DFT results

Calculations on an intermediate of the gas-phase ligand exchange TiH3Cl + BH3 → TiH4 + BH2Cl (singlet, with both the old and the new bonds) with ωB97X-D3(BJ) yield an entropy at 298 K and 1 bar relative to the separated reactants of -143.7 J/(mol K), a Ti-B distance (additional bond between the two reactants) of 2.24 Å, a Ti-B Mayer bond order (additional bond between the two reactants) of 0.33, a Ti-H distance (additional bond between the two reactants) of 1.99 Å, a Ti-H Mayer bond order (additional bond between the two reactants) of 0.25 and a total Hirshfeld charge on the first reactant's atoms of 0.08 e.
With ωB97X-D3(BJ), we obtain for the product complex of the gas-phase protolysis Ni(CH2CHCH2)2 + HBr → Ni(CH2CHCH2)Br + CH3CHCH2 (singlet) an entropy at 298 K and 1 bar relative to the separated reactants of -121.3 J/(mol K) and a total Hirshfeld charge on the first reactant's atoms of 0.27 e.
With ωB97X-D3(BJ), we obtain for the reactant complex of the gas-phase protolysis Co(acac)2 + CH3OH → Co(CH3O)(acac) + Hacac (quartet; Hacac: acetylacetone (enol), acac: acetylacetonate) an entropy at 298 K and 1 bar relative to the separated reactants of -144.5 J/(mol K), a total Hirshfeld charge on the first reactant's atoms of -0.06 e and a net spin population on the first reactant's atoms of 2.98.
With ωB97X-D3(BJ), we obtain for the complex of SiF(CH3)3 with Al(CH3)2F formed when SiF2(CH3)2 and Al(CH3)3 exchange ligands in the gas phase (spin multiplicity 1) an entropy at 298 K and 1 bar relative to the separated reactants of -158.2 J/(mol K), a F-Al distance (additional bond between the two reactants) of 1.97 Å, a F-Al Mayer bond order (additional bond between the two reactants) of 0.35 and a total Hirshfeld charge on the first reactant's atoms of -0.03 e.
With ωB97X-D3(BJ), we obtain for the product complex of the gas-phase protolysis GaF3 + HBr → GaBrF2 + HF (singlet) an entropy at 298 K and 1 bar relative to the separated reactants of -112.3 J/(mol K) and a total Hirshfeld charge on the first reactant's atoms of -0.10 e.
With ωB97X-D3(BJ), we obtain for the reactant complex of the gas-phase ligand exchange Hf(N(CH3)2)4 + Zn(C2H5)2 → Hf(N(CH3)2)3(C2H5) + Zn(N(CH3)2)(C2H5) (spin multiplicity 1) an entropy at 298 K and 1 bar relative to the separated reactants of -210.2 J/(mol K) and a total Hirshfeld charge on the first reactant's atoms of 0.13 e.
Calculations on the entrance complex for the Nb(CH3O)4(HCHO) + H2O abstraction channel of the gas-phase Nb(CH3O)5 + OH reaction (S = 1/2) with ωB97X-D3(BJ) yield an entropy at 298 K and 1 bar relative to the separated reactants of -141.6 J/(mol K), a Nb-O distance (additional bond between the two reactants) of 1.97 Å, a Nb-O Mayer bond order (additional bond between the two reactants) of 0.99, a total Hirshfeld charge on the first reactant's atoms of 0.26 e and a net spin population on the first reactant's atoms of 1.00.
Calculations on the reactant complex of the gas-phase reaction MoH2Cp2 + SiF(OH)(OSiH3)2 → MoH(OSiF(OSiH3)2)Cp2 + H2 (singlet; second reactant: a molecular model of a silanol beside a fluoride; surface modeled: silica) with ωB97X-D3(BJ) yield an entropy at 298 K and 1 bar relative to the separated reactants of -197.1 J/(mol K) and a total Hirshfeld charge on the first reactant's atoms of 0.15 e.